the gas-phase reaction As(OSiMe3)3 → As(OSiMe3)2 + OSiMe3; ωB97M-V//PBE0-D3(BJ) (remark: not checked against measurements); bond dissociation enthalpy at 298 K: 398.6 kJ/mol; Gibbs energy of reaction at 298 K and 1 bar: 335 kJ/mol; Gibbs energy of reaction at 500 K and 1 bar: 290 kJ/mol; Gibbs energy of reaction at 700 K and 1 bar: 246 kJ/mol
gas-phase reaction Ti(OMe)4(thf) → Ti(OMe)4 + THF, thf: tetrahydrofuran; r2SCAN-D4//PBE0-D3(BJ) (remark: not checked against measurements); bond dissociation enthalpy at 298 K: 42.2 kJ/mol
gas-phase reaction ZnHEt → ZnEt + H; CCSD(T)//PBE0-D3(BJ); bond dissociation enthalpy at 298 K: 334.9 kJ/mol
gas-phase reaction MoCp(CO)2(NO) → MoCp(CO)(NO) + CO; ωB97M-V//PBE0-D3(BJ) (remark: this method missed its lab check; a ground state's spin is unsure); bond dissociation enthalpy at 298 K: 199.1 kJ/mol; Gibbs energy of reaction at 298 K and 1 bar: 152 kJ/mol; Gibbs energy of reaction at 500 K and 1 bar: 119 kJ/mol; Gibbs energy of reaction at 700 K and 1 bar: 86 kJ/mol
gas-phase reaction Sb(SMe)3 → Sb(SMe)2 + SMe; r2SCAN-D4//PBE0-D3(BJ) (remark: not checked against measurements); bond dissociation enthalpy at 298 K: 228.7 kJ/mol
gas-phase reaction Si(NMe2)3(OH) → Si(NMe2)3 + OH; ωB97M-V//PBE0-D3(BJ) (remark: not checked against measurements); bond dissociation enthalpy at 298 K: 565.2 kJ/mol; Gibbs energy of reaction at 298 K and 1 bar: 515 kJ/mol; Gibbs energy of reaction at 500 K and 1 bar: 481 kJ/mol; Gibbs energy of reaction at 700 K and 1 bar: 447 kJ/mol
gas-phase reaction PPhCl2 → PCl2 + Ph; ωB97M-V//PBE0-D3(BJ) (remark: not checked against measurements); bond dissociation enthalpy at 298 K: 338.4 kJ/mol; Gibbs energy of reaction at 298 K and 1 bar: 284 kJ/mol; Gibbs energy of reaction at 500 K and 1 bar: 245 kJ/mol; Gibbs energy of reaction at 700 K and 1 bar: 208 kJ/mol
gas-phase reaction WOF4(NHMe2) → WOF4 + HNMe2; ωB97M-V//PBE0-D3(BJ) (remark: this method missed its lab check); bond dissociation enthalpy at 298 K: 119.8 kJ/mol; Gibbs energy of reaction at 298 K and 1 bar: 70 kJ/mol; Gibbs energy of reaction at 500 K and 1 bar: 36 kJ/mol; Gibbs energy of reaction at 700 K and 1 bar: 2 kJ/mol
gas-phase reaction SiF3Br → SiF3 + Br; PBE0-D3(BJ); bond dissociation enthalpy at 298 K: 403.4 kJ/mol; reaction entropy at 298 K and 1 bar: 138 J/(mol K)
gas-phase reaction WCl3 → WCl2 + Cl; PBE0-D3(BJ) (remark: a ground state's spin is unsure); bond dissociation enthalpy at 298 K: 428.2 kJ/mol; reaction entropy at 298 K and 1 bar: 135 J/(mol K)
gas-phase reaction ZrMeCl3 → ZrMeCl2 + Cl; ωB97M(2)//PBE0-D3(BJ) (remark: not checked against measurements); bond dissociation enthalpy at 298 K: 495.9 kJ/mol
gas-phase reaction ZrCp2(NH2)2 → ZrCp2(NH2) + NH2; r2SCAN-D4//PBE0-D3(BJ) (remark: not checked against measurements); bond dissociation enthalpy at 298 K: 319.9 kJ/mol
gas-phase reaction InBr3(py) → InBr3 + pyridine, py: pyridine; CCSD(T)//PBE0-D3(BJ); bond dissociation enthalpy at 298 K: 131.4 kJ/mol
gas-phase reaction Ti(NMe2)2(OiPr)2 → Ti(NMe2)2(OiPr) + OiPr; PBE0-D3(BJ) (remark: not checked against measurements); bond dissociation enthalpy at 298 K: 415.0 kJ/mol; reaction entropy at 298 K and 1 bar: 204 J/(mol K)
gas-phase reaction Mo(MeCp)(CO)2(NO) → Mo(CO)2(NO) + MeCp; ωB97M(2)//PBE0-D3(BJ) (remark: not checked against measurements; far from the other functionals); bond dissociation enthalpy at 298 K: 534.6 kJ/mol
gas-phase reaction WO2Br2 → WO2Br + Br; ωB97M(2)//PBE0-D3(BJ); bond dissociation enthalpy at 298 K: 387.6 kJ/mol
gas-phase reaction Co(CO)3 → Co(CO)2 + CO; ωB97M-V//PBE0-D3(BJ) (remark: this method missed its lab check); bond dissociation enthalpy at 298 K: 108.4 kJ/mol; Gibbs energy of reaction at 298 K and 1 bar: 66 kJ/mol; Gibbs energy of reaction at 500 K and 1 bar: 37 kJ/mol; Gibbs energy of reaction at 700 K and 1 bar: 8 kJ/mol
gas-phase reaction Sc(NH2)3 → Sc(NH2)2 + NH2; r2SCAN-D4//PBE0-D3(BJ) (remark: not checked against measurements); bond dissociation enthalpy at 298 K: 411.6 kJ/mol
the gas-phase reaction ZrCl3(dmae) → ZrCl3 + dmae, dmae: 2-dimethylaminoethoxo; PBE0-D3(BJ) (remark: not checked against measurements); bond dissociation enthalpy at 298 K: 515.1 kJ/mol; reaction entropy at 298 K and 1 bar: 210 J/(mol K)
gas-phase reaction Cu(acac)(C2Me2) → Cu(acac) + butyne, C2Me2: 2-butyne, acac: acetylacetonato, butyne: 2-butyne; CCSD(T)//PBE0-D3(BJ); bond dissociation enthalpy at 298 K: 164.3 kJ/mol
the gas-phase reaction RhCp(vtms)(CO) → RhCp(CO) + SiMe3(vinyl), vtms: vinyltrimethylsilane; PBE0-D3(BJ) (remark: not checked against measurements; a ground state's spin is unsure); bond dissociation enthalpy at 298 K: 207.9 kJ/mol; reaction entropy at 298 K and 1 bar: 204 J/(mol K)
the gas-phase reaction Mo(EtCp)(CO)2(NO) → Mo(CO)2(NO) + EtCp; CCSD(T)//PBE0-D3(BJ) (remark: not checked against measurements; a large T1 diagnostic; the program warned about an electronic state); bond dissociation enthalpy at 298 K: 539.1 kJ/mol
gas-phase reaction CoCl2(NMe3) → CoCl2 + NMe3; r2SCAN-D4//PBE0-D3(BJ) (remark: this method missed its lab check); bond dissociation enthalpy at 298 K: 122.2 kJ/mol
gas-phase reaction LaCl2(OtBu) → LaCl2 + OtBu; ωB97M(2)//PBE0-D3(BJ) (remark: not checked against measurements); bond dissociation enthalpy at 298 K: 500.6 kJ/mol
the gas-phase reaction Hf(MeCp)2Me(OMe) → Hf(MeCp)2(OMe) + Me; r2SCAN-D4//PBE0-D3(BJ) (remark: not checked against measurements); bond dissociation enthalpy at 298 K: 252.0 kJ/mol
gas-phase reaction YCl3(AsH3) → YCl3 + AsH3; PBE0-D3(BJ) (remark: not checked against measurements); bond dissociation enthalpy at 298 K: 72.1 kJ/mol; reaction entropy at 298 K and 1 bar: 130 J/(mol K)
gas-phase reaction InHEt2 → InEt2 + H; ωB97M-V//PBE0-D3(BJ) (remark: not checked against measurements); bond dissociation enthalpy at 298 K: 298.7 kJ/mol; Gibbs energy of reaction at 298 K and 1 bar: 264 kJ/mol; Gibbs energy of reaction at 500 K and 1 bar: 240 kJ/mol; Gibbs energy of reaction at 700 K and 1 bar: 216 kJ/mol
the gas-phase reaction SiCl(OiPr)3 → Si(OiPr)3 + Cl; PBE0-D3(BJ); bond dissociation enthalpy at 298 K: 496.2 kJ/mol; reaction entropy at 298 K and 1 bar: 150 J/(mol K)
gas-phase reaction SnCl4(NHMe2) → SnCl4 + HNMe2; PBE0-D3(BJ) (remark: not checked against measurements); bond dissociation enthalpy at 298 K: 80.4 kJ/mol; reaction entropy at 298 K and 1 bar: 162 J/(mol K)
gas-phase reaction SiH2(SMe2) → SiH2 + Me2S; r2SCAN-D4//PBE0-D3(BJ) (remark: not checked against measurements); bond dissociation enthalpy at 298 K: 134.2 kJ/mol
gas-phase reaction SnCl3(OSiH3) → SnCl2(OSiH3) + Cl; CCSD(T)//PBE0-D3(BJ); bond dissociation enthalpy at 298 K: 351.4 kJ/mol
the gas-phase reaction CFCl3 → CFCl2 + Cl; ωB97M-V//PBE0-D3(BJ); bond dissociation enthalpy at 298 K: 317.2 kJ/mol; Gibbs energy of reaction at 298 K and 1 bar: 271 kJ/mol; Gibbs energy of reaction at 500 K and 1 bar: 240 kJ/mol; Gibbs energy of reaction at 700 K and 1 bar: 209 kJ/mol